Computed values

When an In atom (bonded to 6 O; 3.56 Å from the defect) at interstitial H (charge -1; as H on metal; nearest metals In at 1.8 Å, Zn at 1.9 Å, Zn at 2.1 Å, Zn at 2.3 Å and In at 3.2 Å) in amorphous InGaZnO4 cooled from the melt at 3 K/ps is calculated with r²SCAN (remark: not checked against measurements; a learned potential made the glass; usually not the lowest form at this charge; includes a lasting rearrangement of the glass; without the cell's charged background, about 0.2 eV higher per unit of positive charge; with the core hole its sign may differ), the ΔEB(In 1s, initial state) with respect to the pristine-film In average is 0.01 eV and the initial-state In 1s core-level shift (CLS) from the same atom's binding energy in the pristine structure is 0.24 eV.